the cubic InNi3(311) surface [Pm-3m, No. 221] (4.4 Å thick film) was studied in r2SCAN meta-GGA (remark: doubtful), where its work function Φ equals 4.5 eV.

Within r2SCAN+SOC, a substitutional Cd impurity at the Au site (site 1 of 3) in orthorhombic In3Au4MgSr2 [C222, No. 21] (1 out of 12) is found to have a D(E) averaged from about 0.4 eV below to about 0.4 eV above E_F of 0.459 states/eV per atom.

the hexagonal Al2AgPtTi2(11-20) surface [P-6m2, No. 187] (6.6 Å thick film) was studied in PET-OMat-S (machine-learned potential), where its surface energy γ equals 1.5 J/m^2.

Within rev-vdW-DF2, a substitutional Sn impurity at the Se site in zinc-blende mercuric selenide (with 25% tin) (remark: doubtful) is found to have a net spin magnetization integrated over the cell of 0.461 μB and a largest atomic spin magnetic moment of 0.117 μB.

Within rMS-RPBEl, a substitutional Li impurity at the Mg site in tetragonal Al3Pt4MgCa2 [P-4m2, No. 115] (1 out of 4) (remark: doubtful: it includes the strain energy of another functional's geometry) is found to have a substitution energy E_sub of 0.3 eV.

A substitutional Ni impurity at the Pd site in rhombohedral PbPdF6 [R-3m, No. 166] (1 out of 4) was studied in r2SCAN50, where its theoretical largest eigenvalue gap in the neighborhood of the Fermi level equals 6.007 eV and its theoretical ε(lowest unoccupied) − ε(highest occupied) equals 6.007 eV.

Within HSE06 hybrid DFT, monoclinic SnIn2Br2I2 [C2/m, No. 12] is found to have a theoretical minimum direct band gap of 2.067 eV.

Within r2SCAN meta-GGA, triclinic NbTaLi6O8 [P-1, No. 2] (remark: doubtful: it includes the strain energy of another functional's geometry) is found to have an alloy formation enthalpy from the C2/m parent compounds Li3TaO4 and Li3NbO4 of -0.383 meV per atom.